Task: estimate the rigid-ion Morse (force field) result for Ba3SiGe2O9 (R-3m).
Answer: C44 54.82 GPa, ω_max(Γ) of the simulation cell 896.2 1/cm, mixing enthalpy with respect to R-3m BaSiO3 and R-3m BaGeO3 -22.11 meV per atom, Hill-averaged Poisson ratio 0.274, polycrystalline longitudinal sound velocity 6.067 km/s and S-wave velocity of the polycrystalline material 3.384 km/s

Q: What does PET-OMAD-S (machine-learned potential) give for BaPtZn3 (I4mm)?
A: The C44 is 28.44 GPa, the Hill-averaged Poisson ratio is 0.354, the polycrystalline longitudinal sound velocity is 3.219 km/s, the S-wave velocity of the polycrystalline material is 1.532 km/s and the elastic-constant Debye temperature TD is 186.8 K.

Task: estimate the MACE-MPA-0 (machine-learned potential) result for Ni3Al3Ga (R-3m).
Answer: C44 52.65 GPa, ω_max(Γ) of the simulation cell 368.2 1/cm, Hill-averaged Poisson ratio 0.313, polycrystalline longitudinal sound velocity 6.181 km/s, S-wave velocity of the polycrystalline material 3.226 km/s and elastic-constant Debye temperature TD 451.2 K

Q: What does DFT-PBEsol give for FrAgSnF6 (P312)?
A: The C44 is 8.84 GPa, the Hill-averaged Poisson ratio is 0.374, the polycrystalline longitudinal sound velocity is 2.489 km/s, the S-wave velocity of the polycrystalline material is 1.115 km/s and the elastic-constant Debye temperature TD is 133.3 K.

Task: estimate the DFT-PBEsol result for Mg4ScZn5 (P4/mmm).
Answer: C44 54.40 GPa, Hill-averaged Poisson ratio 0.281, polycrystalline longitudinal sound velocity 4.750 km/s, S-wave velocity of the polycrystalline material 2.622 km/s and elastic-constant Debye temperature TD 336.2 K

Q: What does PET-OMat-S (machine-learned potential) give for HfZrAsP (R3m)?
A: The C44 is 106.6 GPa, the Hill-averaged Poisson ratio is 0.260, the polycrystalline longitudinal sound velocity is 5.309 km/s, the S-wave velocity of the polycrystalline material is 3.025 km/s and the elastic-constant Debye temperature TD is 373.9 K.

Task: estimate the PET-OMat-S (machine-learned potential) result for MoBiF6 (R-3) (remark: doubtful: it relaxed to a cell whose proportions differ from the given one's by over 8%).
Answer: C44 20.68 GPa, Hill-averaged Poisson ratio -0.119, polycrystalline longitudinal sound velocity 2.288 km/s, S-wave velocity of the polycrystalline material 1.701 km/s and elastic-constant Debye temperature TD 202.7 K

Q: What does SevenNet-0 (machine-learned potential) give for Fe3CoNi (P4mm)?
A: The C44 is 76.79 GPa, the Hill-averaged Poisson ratio is 0.373, the polycrystalline longitudinal sound velocity is 5.025 km/s, the S-wave velocity of the polycrystalline material is 2.259 km/s and the elastic-constant Debye temperature TD is 336.2 K.

Task: estimate the PET-MAD-S 1.6 (machine-learned potential) result for Ba2Pd6GaAs (R-3m).
Answer: C44 16.90 GPa, Hill-averaged Poisson ratio 0.389, polycrystalline longitudinal sound velocity 3.871 km/s, S-wave velocity of the polycrystalline material 1.648 km/s and elastic-constant Debye temperature TD 198.2 K

Task: estimate the PET-OMat-S (machine-learned potential) result for HfNi8 (I4/mmm).
Answer: C44 111.8 GPa, Hill-averaged Poisson ratio 0.319, polycrystalline longitudinal sound velocity 5.351 km/s, S-wave velocity of the polycrystalline material 2.757 km/s and elastic-constant Debye temperature TD 405.1 K

Q: What does MACE-MPA-0 (machine-learned potential) give for V5Mo4 (I4/mmm)?
A: The C44 is 41.02 GPa, the Hill-averaged Poisson ratio is 0.377, the polycrystalline longitudinal sound velocity is 6.413 km/s, the S-wave velocity of the polycrystalline material is 2.855 km/s and the elastic-constant Debye temperature TD is 393.1 K.

Q: What does PET-OMat-S (machine-learned potential) give for HfZrN2 (P-6m2)?
A: The C44 is 113.7 GPa and the Hill-averaged Poisson ratio is 0.253.